We ran GGA-PBEsol on Sn substituting for As (site 2 of 3) in Ca2TiNi3As4 (C222) (1 in 12) and found that its lattice constant a is 5.783 Å, its lattice constant b is 5.771 Å, its lattice constant c is 10.14 Å, its mean distance from the doped site to its 4 nearest neighbours is 2.497 Å and its change in volume per atom is 1.349 %. When Mg2PdGa3 (P63/mmc) is calculated with optPBE-vdW, the density of states within about 0.4 eV of the Fermi level is 0.280 states/eV per atom. We ran HSE on MnFe5CoGe (Pm) and found that its net moment is 2.46 μB per atom. We ran GGA-PBEsol on Cd2Zn5HgS2Te6 (Amm2) and found that its volume is 27.8 Å³ per atom. When the (001) surface of Pb2O3 (P21/c) (14.4 Å film) is calculated with r2SCAN+rVV10, the ionization potential is 5.69 eV. We ran HSE06+D3(BJ) on a sheet of HfTiTe4 (P2/m) (2 layers) and found that its calculated band gap is 0.00 eV. When Cr substituting for Fe (site 3 of 6) in Fe6PtPdNi2 (P4mm) (16.7% Cr) is calculated with GGA-PBEsol, the density of states within about 0.4 eV of the Fermi level is 1.089 states/eV per atom, the spin polarisation near the Fermi level is -21.54 %, the net spin moment of the cell is 14.96 μB and the largest spin moment on one atom is 2.784 μB. When TiVPt3Si5 (P3m1) is calculated with r²SCAN, the density of states within about 0.4 eV of the Fermi level is 0.531 states/eV per atom. We ran HSE on PbSnSSe (Cm) and found that its volume is 27.6 Å³ per atom. When the (100) surface of Mg3Ge2 (P43212) (5.3 Å film) is calculated with DFT-LDA (remark: doubtful), the work function is 4.02 eV. We ran HSE on the (10-10) surface of LaPdIn (P-62m) (13.1 Å film) and found that its work function is 2.76 eV. When a (001) slab of orthorhombic CaPbO3 (5.7 Å film) is calculated with MS0, the ionization potential is 5.36 eV.